With optB88-vdW//rev-vdW-DF2, we obtain for ring-closed C(CHCH3)CHCHCHCH adsorbed on the aluminum-terminated (10-11) face of Ni2Al3 (remark: the same calculation in rev-vdW-DF2 missed its lab check on binding energies) an adsorption Gibbs free energy ΔG_ads(T, p) at T = 200 °C and p = 10 Pa, harmonic approximation of -1.47 eV, an adsorption Gibbs free energy ΔG_ads(T, p) at T = 300 °C and p = 10 Pa, harmonic approximation of -1.18 eV and an adsorption Gibbs free energy ΔG_ads(T, p) at T = 400 °C and p = 10 Pa, harmonic approximation of -0.89 eV.
With optB88-vdW//rev-vdW-DF2, we obtain for Al(CH3)Cl2 on Al-terminated ZrAl3(110) with the ZrAl₃-type (D0₂₃) structure (remark: the same calculation in rev-vdW-DF2 missed its lab check on binding energies) an adsorption Gibbs free energy ΔG_ads(T, p) at T = 200 °C and p = 10 Pa, harmonic approximation of -0.61 eV, an adsorption Gibbs free energy ΔG_ads(T, p) at T = 300 °C and p = 10 Pa, harmonic approximation of -0.35 eV and an adsorption Gibbs free energy ΔG_ads(T, p) at T = 400 °C and p = 10 Pa, harmonic approximation of -0.09 eV.
Calculations on CH3CH2NH2(ads) on CoSi2(110) with Co/Si termination with r²SCAN+rVV10//rev-vdW-DF2 (remark: the same calculation in rev-vdW-DF2 missed its lab check on binding energies) yield an adsorption Gibbs free energy ΔG_ads(T, p) at T = 200 °C and p = 10 Pa, harmonic approximation of -0.07 eV, an adsorption Gibbs free energy ΔG_ads(T, p) at T = 300 °C and p = 10 Pa, harmonic approximation of 0.19 eV and an adsorption Gibbs free energy ΔG_ads(T, p) at T = 400 °C and p = 10 Pa, harmonic approximation of 0.44 eV.
Calculations on CH2CCHCHCHCCH adsorbed on the Rh(100) surface with optB88-vdW//rev-vdW-DF2 (remark: the same calculation in rev-vdW-DF2 missed its lab check on binding energies) yield an adsorption Gibbs free energy ΔG_ads(T, p) at T = 200 °C and p = 10 Pa, harmonic approximation of -4.57 eV, an adsorption Gibbs free energy ΔG_ads(T, p) at T = 300 °C and p = 10 Pa, harmonic approximation of -4.21 eV and an adsorption Gibbs free energy ΔG_ads(T, p) at T = 400 °C and p = 10 Pa, harmonic approximation of -3.85 eV.
With r²SCAN+rVV10//rev-vdW-DF2, we obtain for AlH2(EtCp) adsorbed on Al-terminated NiAl(100) (remark: the same calculation in rev-vdW-DF2 missed its lab check on binding energies; an adsorbate's ring lies on the surface, and has nearly left its metal) an adsorption Gibbs free energy ΔG_ads(T, p) at T = 200 °C and p = 10 Pa, harmonic approximation of -2.23 eV, an adsorption Gibbs free energy ΔG_ads(T, p) at T = 300 °C and p = 10 Pa, harmonic approximation of -1.89 eV and an adsorption Gibbs free energy ΔG_ads(T, p) at T = 400 °C and p = 10 Pa, harmonic approximation of -1.56 eV.
Calculations on CH3CH(CH3)NH2 on the Al/Cu-terminated η2-CuAl(001) surface, with a the longest and b the shortest cell axis with rev-vdW-DF2 (remark: this method missed its lab check on binding energies) yield an adsorption Gibbs free energy ΔG_ads(T, p) at T = 200 °C and p = 10 Pa, harmonic approximation of -0.13 eV, an adsorption Gibbs free energy ΔG_ads(T, p) at T = 300 °C and p = 10 Pa, harmonic approximation of 0.13 eV and an adsorption Gibbs free energy ΔG_ads(T, p) at T = 400 °C and p = 10 Pa, harmonic approximation of 0.38 eV.
Calculations on Mo(CO)6 adsorbed on the Si-terminated Mo5Si3(110) surface with rev-vdW-DF2 (remark: this method missed its lab check on binding energies) yield an adsorption Gibbs free energy ΔG_ads(T, p) at T = 200 °C and p = 10 Pa, harmonic approximation of 0.88 eV, an adsorption Gibbs free energy ΔG_ads(T, p) at T = 300 °C and p = 10 Pa, harmonic approximation of 1.13 eV and an adsorption Gibbs free energy ΔG_ads(T, p) at T = 400 °C and p = 10 Pa, harmonic approximation of 1.37 eV.
Calculations on Ti(C6H6)2(ads) on Ti5Si3(0001) with Si/Ti termination with rev-vdW-DF2 (remark: this method missed its lab check on binding energies) yield an adsorption Gibbs free energy ΔG_ads(T, p) at T = 200 °C and p = 10 Pa, harmonic approximation of -1.15 eV, an adsorption Gibbs free energy ΔG_ads(T, p) at T = 300 °C and p = 10 Pa, harmonic approximation of -0.85 eV and an adsorption Gibbs free energy ΔG_ads(T, p) at T = 400 °C and p = 10 Pa, harmonic approximation of -0.55 eV.
Calculations on surface-bound SiCl3N(CH3)2 on (210)-oriented HfSi (silicon termination, axial lengths b < c < a) with optB88-vdW//rev-vdW-DF2 (remark: the same calculation in rev-vdW-DF2 missed its lab check on binding energies) yield an adsorption Gibbs free energy ΔG_ads(T, p) at T = 200 °C and p = 10 Pa, harmonic approximation of 0.42 eV, an adsorption Gibbs free energy ΔG_ads(T, p) at T = 300 °C and p = 10 Pa, harmonic approximation of 0.71 eV and an adsorption Gibbs free energy ΔG_ads(T, p) at T = 400 °C and p = 10 Pa, harmonic approximation of 1.00 eV.
Calculations on adsorbed CH3NH2 on θ-CuAl2(101) with mixed Al/Cu termination with optB88-vdW//rev-vdW-DF2 (remark: the same calculation in rev-vdW-DF2 missed its lab check on binding energies) yield an adsorption Gibbs free energy ΔG_ads(T, p) at T = 200 °C and p = 10 Pa, harmonic approximation of 0.17 eV, an adsorption Gibbs free energy ΔG_ads(T, p) at T = 300 °C and p = 10 Pa, harmonic approximation of 0.41 eV and an adsorption Gibbs free energy ΔG_ads(T, p) at T = 400 °C and p = 10 Pa, harmonic approximation of 0.64 eV.